Computed values

the reaction RuCp2(g) + 25 O3(g) → Ru(s) + 10 CO2(g) + 25 O2(g) + 5 H2O(g) by r²SCAN+rVV10//rev-vdW-DF2 (remark: this method missed its lab check, putting depositions too far uphill) -> electronic energy change of the reaction, ΔE -97.34 eV, Gibbs free energy of reaction at 200 °C and 1 bar partial pressure of each gas -106.59 eV, Gibbs free energy of reaction at 300 °C and 1 bar partial pressure of each gas -108.63 eV, Gibbs free energy of reaction at 400 °C and 1 bar partial pressure of each gas -110.61 eV
gas-phase dissociation Zn(OtBu)2 → Zn(OtBu) + OtBu by r²SCAN-D4//ωB97X-D3(BJ) (remark: not checked against measurements) -> BDE at 0 K 3.53 eV
the gas-phase dissociative ionization e⁻ + YCl2(OiPr) → YCl(OiPr)⁺ + Cl + 2 e⁻ by ωB97M-V//ωB97X-D3(BJ) (remark: not checked against measurements) -> thermochemical threshold at 0 K 11.21 eV
bare NiSi(010), in the setting Pnma, whose b is the shortest axis, N atom (bonded to H and 2 C, and to Si of the surface) of intact adsorbed HNEtMe, coverage 0.89 per nm² by r²SCAN+rVV10 (remark: the thin slab distorts; the surface is metastable, as it has a lower form) -> length of the N–H bond 1.03 Å, min. N-C bond distance 1.48 Å, longest N–C bond length 1.50 Å, adsorbate–surface N–Si bond length 1.95 Å, Δz above the uppermost heavy atom of the adsorbate-free surface 1.8 Å
the reaction Al(CH3)Cl2* → Al(CH3)Cl* + Cl* on Rh(111) by RPBE//rev-vdW-DF2 -> activation energy (Ea) relative to the adsorbed reactant state 0.13 eV, ETS relative to the gas-phase reactant -0.71 eV
gaseous Co(SiCl3), name: (trichlorosilyl)cobalt by B2GP-PLYP-D3(BJ)//ωB97X-D3(BJ) (remark: not checked against measurements) -> VIE 8.77 eV, EA_vert 1.36 eV
tetragonal (P42/nmc) Hf0.5Zr0.5O2:Ga with Ga at a cation-site fraction of 18.8% and compensating V_O at an O-site fraction of 4.69%, σ = 0, single SQS configuration, Hf13Zr13Ga6O61 by DFT (PBEsol) (remark: the same calculation in r2SCAN+rVV10 missed its lab check; the tetragonal cell is distorted, and is tetragonal only on average) -> energy relative to the polar o-phase (Pca2_1) -55.2 meV per formula unit
amorphous HfO2 film with TiN(001) top and bottom electrodes and 5.2 × 10¹⁴ cm⁻² of extra oxygen, added F atom (bonded to 2 Hf at 2.06 to 2.08 Å with an angle of 143°; 2.5 Å into the amorphous HfO2 from the electrode's outer plane) at interstitial F (2.5 Å into the amorphous HfO2 from the electrode's outer plane) in a stack by r2SCAN meta-GGA (remark: one small model of the interface; the stack has a lower, rebuilt form; includes a wider rearrangement of the stack; atoms move off their sites) -> ground-state net Bader charge on the fluorine atom -0.80 e, core-hole-induced increase in on-site electron occupation for bands within about 1 eV of EF 0.00